formula; space group; functional; result
Ti2Ir; Cmcm; r2SCAN; NN Ti–Ir separation 2.68 Å
CsLi2F3; Cmcm, orthorhombic; r2SCAN shifted to the HSE06 gap; "refractive index n (λ → ∞) 1.42; electronic contribution to the dielectric constant 2.02; optical constant n at 589 nm 1.43; Δn (long-wavelength limit) 0.008; birefringence Δn at 589 nm 0.008; Abbe no. 90"
Pt5Ge; C2/m, monoclinic; r2SCAN; "bare plasma frequency ωpl 4.09 eV; rms band velocity at the Fermi level 3.89 ×10⁵ m/s; ρ0 × λ 12.5 ×10⁻¹⁶ Ω m²; minimum plasma energy ħω_p 3.80 eV; maximum plasma frequency 4.26 eV; resistivity × MFP along the best axis 11.8 ×10⁻¹⁶ Ω m²"
Sc3Co4Ga2; C2/m, monoclinic; r2SCAN; "resistivity–mean free path product along the worst axis 32.7 ×10⁻¹⁶ Ω m²; transport spin polarisation 45 %"